First-principles data

With HISS, we obtain for interstitial H in amorphous InGaZnO4 of low density (4.75 g/cm³) (Fermi level at the conduction band minimum, against ½H2) (remark: a learned potential made the glass; not checked against measurements) a root-mean-square deviation of the formation energy from its site average, charge +1 of 0.27 eV and a site-to-site spread (1σ) in the formation energy of the -1 state with only the hydride counted for the -1 state of 0.38 eV.

Calculations on F interstitial in amorphous In-Ga-Zn-O (In:Ga:Zn = 1:2:1) (EF at the CBM, referenced to ½F₂) with r²SCAN (remark: a learned potential made the glass; not checked against measurements) yield a root-mean-square deviation of the formation energy from its site average, charge -1 of 0.20 eV.

Calculations on an O vacancy in amorphous In-Ga-Zn oxide (In:Ga:Zn = 3:2:1) (Fermi level at the conduction band minimum, against ½O2) with HISS (remark: a learned potential made the glass; not checked against measurements) yield a root-mean-square deviation of the formation energy from its site average, charge +2 of 0.61 eV.

Calculations on a single F-for-O substitution in an amorphous oxide with cation composition In:Ga:Zn = 1:3:6 (EF = CBM, chemical-potential references ½F₂, ½O₂) with r²SCAN (remark: a learned potential made the glass; not checked against measurements; some of its traps are shallow in r2SCAN, and may ionise in a larger cell) yield a root-mean-square deviation of the formation energy from its site average, charge -1 of 0.35 eV.

With HSE06 (relaxed in HSE06), we obtain for F interstitial in amorphous In-Ga-Zn-O (In:Ga:Zn = 2:2:1) (EF at the CBM, referenced to ½F₂) (remark: a learned potential made the glass; not checked against measurements) a root-mean-square deviation of the formation energy from its site average, charge -1 of 0.35 eV.

Calculations on the F dopant at the O site of amorphous In-Zn-O with cation ratio In:Zn = 1:3 (EF = CBM, chemical-potential references ½F₂, ½O₂) with HSE06 (relaxed in HSE06) (remark: a learned potential made the glass; not checked against measurements; the sites that gave a value needn't be typical; some sites trap no further electrons; some of its traps are shallow in r2SCAN, and may ionise in a larger cell) yield a root-mean-square deviation of the formation energy from its site average, charge -1 of 0.80 eV.

Calculations on a single Cl-for-O substitution in an amorphous oxide with cation composition In:Ga:Zn = 1:3:2 (EF = CBM, chemical-potential references ½Cl₂, ½O₂) with HSE06 (relaxed in HSE06) (remark: a learned potential made the glass; not checked against measurements; some of its traps are shallow in r2SCAN, and may ionise in a larger cell) yield a root-mean-square deviation of the formation energy from its site average, charge -1 of 0.52 eV.

Calculations on an O vacancy filled by one H in amorphous In-Ga-Zn oxide, In:Ga:Zn atomic ratio 2:3:1 (EF = CBM, chemical-potential references ½O₂, ½H₂) with HSE06 (remark: a learned potential made the glass; not checked against measurements; some of its traps are shallow in r2SCAN, and may ionise in a larger cell) yield a root-mean-square deviation of the formation energy from its site average, charge -1 of 0.58 eV.